{"compound": "AlSBr", "space_group": "C2/m, No. 12", "method": "PET-OMat-S+D3(BJ) (machine-learned potential)", "ΔE_f [eV atom⁻¹]": -1.25}
{"compound": "ZnHgSeS", "space_group": "Cc, No. 9", "method": "MACE-MPA-0 (machine-learned potential)", "remark": "without LO-TO splitting", "highest phonon wavenumber at q = 0 (without LO–TO splitting) [cm-1]": 269}